compound; symmetry; case; theory; remark; result
Ca2TiIr3; P63/mmc; -; r2SCAN+SOC; -; density of states within about 0.4 eV of the Fermi energy 0.693 states/eV per atom
triclinic MoAl4; P1; substitutional Si impurity at the Al site (SiAl) (site 2 of 7), 1 out of 24; PBEsol; doubtful: it relaxed to a cell whose proportions differ from the given one's by over 8%; density of states within about 0.4 eV of the Fermi energy 0.307 states/eV per atom
monoclinic Hf3NbTi2C6; C2/m; neutral Nb on the Hf site (NbHf) (site 1 of 2), 24 atoms/cell; HSEsol; -; density of states within about 0.4 eV of the Fermi energy 0.177 states/eV per atom
trigonal Sc3UCo6Ge2; P3m1; substitutional Si impurity at the Ge site (SiGe) (site 1 of 2), Si doping level: 16.7%; LDA+SOC; -; density of states within about 0.4 eV of the Fermi energy 1.109 states/eV per atom
PdNi4In; F-43m; -; MS-B86bl; -; density of states within about 0.4 eV of the Fermi energy 1.054 states/eV per atom
Hf3WAl8; Cm; neutral Hf vacancy (next to 12 Al and 4 Hf), 36-atom cell; HSE06; -; density of states within about 0.4 eV of the Fermi energy 0.394 states/eV per atom
trigonal CaScCu2Ga2; P-3m1; -; PBEsol; -; density of states within about 0.4 eV of the Fermi energy 0.499 states/eV per atom
cubic VPd12; Im-3; substitutional Pt impurity at the Pd site (Pt_Pd), Pt doping level: 8.33%; LDA; -; density of states within about 0.4 eV of the Fermi energy 1.250 states/eV per atom
tetragonal Y2IrPdC; P4/mmm; substitutional Lu impurity at the Y site (LuY), 1 out of 12; vdW-DF-cx; -; density of states within about 0.4 eV of the Fermi energy 0.411 states/eV per atom
tetragonal Rh5NiS8; I-4m2; -; LDA; -; density of states within about 0.4 eV of the Fermi energy 0.574 states/eV per atom
tetragonal Ni9ZnSi2; P4/mmm; -; optPBE-vdW; -; "density of states within about 0.4 eV of the Fermi energy 0.942 states/eV per atom; DOS spin polarization near EF -16.38 %; maximum site-projected spin moment 0.266 Bohr magnetons"
antiperovskite Cr3GaN; -; -; r2SCAN; -; density of states within about 0.4 eV of the Fermi energy 0.915 states/eV per atom
tetragonal Ti2RhCo5; I4/mmm; neutral Rh-site vacancy (VRh), 32 atoms/cell; N12; -; "density of states within about 0.4 eV of the Fermi energy 1.356 states/eV per atom; DOS spin polarization near EF -28.83 %; net spin magnetisation per cell 12.72 Bohr magnetons; maximum site-projected spin moment 0.830 Bohr magnetons"
cubic Laves phase TiCo2; -; substitutional Cu impurity at the Ti site (CuTi), 1 out of 8; HISS; -; density of states within about 0.4 eV of the Fermi energy 0.743 states/eV per atom
cubic perovskite BaFeO3; -; -; HSE06; -; "density of states within about 0.4 eV of the Fermi energy 0.097 states/eV per atom; DOS spin polarization near EF 93.27 %; maximum site-projected spin moment 3.724 Bohr magnetons"
orthorhombic Mg10LaPd2; Fmmm; substitutional Ca impurity at the La site (CaLa), 1 out of 4; r2SCAN; -; density of states within about 0.4 eV of the Fermi energy 0.486 states/eV per atom
orthorhombic V6MnRu; Amm2; neutral vanadium on the Ru site, 32 atoms/cell; PBEsol; -; density of states within about 0.4 eV of the Fermi energy 0.984 states/eV per atom
Ge4Bi3InTe10; Pm; neutral Ge vacancy (site 2 of 4), 36-atom cell; rVV10; -; density of states within about 0.4 eV of the Fermi energy 0.362 states/eV per atom
orthorhombic Zr5CN4; Immm; neutral Zr-site vacancy (VZr) (site 3 of 3), 30 atoms/cell; PBEsol; -; density of states within about 0.4 eV of the Fermi energy 0.262 states/eV per atom
monoclinic HfZr5P2As2; Cm; -; PBEsol; -; "density of states within about 0.4 eV of the Fermi energy 0.622 states/eV per atom; Hf3PAs–Zr3PAs mixing energy (Cmcm endmembers as reference) 2.594 meV per atom"
trigonal Zr5Si3; P-31m; substitutional Al impurity at the Si site (AlSi), 1 out of 18; PBEsol; -; density of states within about 0.4 eV of the Fermi energy 0.527 states/eV per atom
tetragonal YCo2P2; P4/nmm; substitutional Zn impurity at the Co site (ZnCo) (4-fold site), 1 out of 16; PBEsol; -; "density of states within about 0.4 eV of the Fermi energy 0.500 states/eV per atom; DOS spin polarization near EF 1.43 %; maximum site-projected spin moment 0.483 Bohr magnetons"
Ba3SrAu4; Im-3m; neutral Sr-on-Ba antisite, 32-atom cell; OFR2; -; density of states within about 0.4 eV of the Fermi energy 0.744 states/eV per atom
hexagonal Hf3Zr3MnSn2; P-62m; substitutional As impurity at the Sn site (AsSn), As doping level: 16.7%; rev-vdW-DF2; -; density of states within about 0.4 eV of the Fermi energy 1.015 states/eV per atom
YPdAu4; R3m; -; LDA; -; density of states within about 0.4 eV of the Fermi energy 0.429 states/eV per atom
tetragonal Sr2AuSb; P4/mmm; -; PBEsol; -; density of states within about 0.4 eV of the Fermi energy 0.322 states/eV per atom
NaCu4S4; P-3m1; I substituting for S (next to 4 Cu), 25% I; PBEsol; -; density of states within about 0.4 eV of the Fermi energy 0.361 states/eV per atom
La3RhIn3Sn2; P31m; -; MS-B86bl; -; density of states within about 0.4 eV of the Fermi energy 0.453 states/eV per atom
trigonal PdNi2Ag3In9; P3m1; -; BEEF-vdW; -; density of states within about 0.4 eV of the Fermi energy 0.321 states/eV per atom
trigonal Sn5Ge7; P3; substitutional Al impurity at the Sn site (AlSn) (next to 1 Ge and 3 Sn), 1 out of 15; HSE06; -; density of states within about 0.4 eV of the Fermi energy 0.115 states/eV per atom
trigonal La9Al3N2; P-3m1; substitutional Cd impurity at the Al site (CdAl) (site 2 of 2), 1 out of 6; HSE12s; -; density of states within about 0.4 eV of the Fermi energy 0.686 states/eV per atom
tetragonal TaIrCoAl; P4mm; -; optB88-vdW; -; density of states within about 0.4 eV of the Fermi energy 0.637 states/eV per atom